Task: estimate the HSE06 hybrid DFT result for polar orthorhombic (Pca21) Hf0.5Zr0.5O2 with Sr on 6.25% of the cation sites and W on 6.25% of the cation sites (stress-free, one quasi-random Hf14Zr14Sr2W2O64 cell) (remark: not checked against measurements).
Answer: Hill bulk modulus 163 GPa and Hill shear modulus 92 GPa

Task: estimate the r2SCAN meta-GGA result for vacancy-compensated Al-doped Pca2₁ Hf0.25Zr0.75O2, Al on 6.25% of cation sites and vacancies on 1.56% of O sites (fully relaxed Zr23Hf7Al2O63 supercell, one special quasi-random structure) (remark: not checked against measurements).
Answer: Hill bulk modulus 194 GPa and Hill shear modulus 86 GPa

Task: estimate the HSE06 hybrid DFT result for Pca2₁ Hf0.5Zr0.5O2 with Sr on 6.25% and Nb on 12.5% of the cation sites (fully relaxed Hf13Zr13Nb4Sr2O64 supercell, one special quasi-random structure) (remark: not checked against measurements).
Answer: Hill bulk modulus 171 GPa and Hill shear modulus 90 GPa

Task: estimate the r2SCAN+rVV10 result for cation–anion codoped Pca2₁ Hf0.5Zr0.5O2 (Al on 6.25% of cation sites, F on 3.12% of anion sites) (fully relaxed Hf15Zr15Al2O62F2 supercell, one special quasi-random structure) (remark: not checked against measurements).
Answer: Hill bulk modulus 203 GPa and Hill shear modulus 105 GPa

Q: What does GGA-PBEsol give for Pca2₁ HfO2 with Ba on 3.12% and Ta on 6.25% of the cation sites (fully relaxed Hf29Ta2BaO64 supercell, one special quasi-random structure) (remark: not checked against measurements)?
A: The Hill bulk modulus is 206 GPa and the Hill shear modulus is 105 GPa.

Task: estimate the r2SCAN+rVV10 result for polar orthorhombic (Pca21) ZrO2 with Mg on 3.12% of the cation sites, compensating vacancies on 1.56% of the O sites and uncompensated vacancies on 1.56% of the O sites (stress-free, one quasi-random Zr31MgO62 cell) (remark: not checked against measurements).
Answer: Hill bulk modulus 203 GPa and Hill shear modulus 100 GPa

Q: What does DFT-LDA give for cation–anion codoped Pca2₁ HfO2 (Y on 6.25% of cation sites, H on 3.12% of anion sites) (fully relaxed Hf30Y2O62H2 supercell, one special quasi-random structure) (remark: not checked against measurements)?
A: The Hill bulk modulus is 230 GPa and the Hill shear modulus is 113 GPa.

Q: What does DFT-LDA give for polar orthorhombic (Pca21) ZrO2 with Na on 6.25% of the cation sites and compensating vacancies on 4.69% of the O sites (stress-free, one quasi-random Zr30Na2O61 cell) (remark: not checked against measurements)?
A: The Hill bulk modulus is 202 GPa and the Hill shear modulus is 87 GPa.

Task: estimate the HSE06 hybrid DFT result for vacancy-compensated Tb-doped Pca2₁ ZrO2, Tb on 12.5% of cation sites and vacancies on 3.12% of O sites (fully relaxed Zr28Tb4O62 supercell, one special quasi-random structure) (remark: not checked against measurements; a more distorted form of the stress-free polar phase is lower).
Answer: Hill bulk modulus 200 GPa and Hill shear modulus 90 GPa

Q: What does HSE06 hybrid DFT give for Pca2₁ HfO2 with Ba on 3.12% and Mo on 3.12% of the cation sites (fully relaxed Hf30BaMoO64 supercell, one special quasi-random structure) (remark: not checked against measurements; uncertain, as one strain is very soft)?
A: The Hill bulk modulus is 109 GPa and the Hill shear modulus is 88 GPa.

Task: estimate the r2SCAN+rVV10 result for tetragonal (P42/nmc) HfO2 with La on 12.5% of the cation sites and F on 6.25% of the anion sites (stress-free, one quasi-random Hf28La4O60F4 cell) (remark: not checked against measurements; the tetragonal cell is distorted, and is tetragonal only on average).
Answer: Hill bulk modulus 204 GPa and Hill shear modulus 70 GPa

Q: What does r2SCAN meta-GGA give for polar orthorhombic (Pca21) Hf0.5Zr0.5O2 with La on 12.5% of the cation sites and F on 6.25% of the anion sites (stress-free, one quasi-random Hf14Zr14La4O60F4 cell) (remark: not checked against measurements)?
A: The Hill bulk modulus is 187 GPa and the Hill shear modulus is 90 GPa.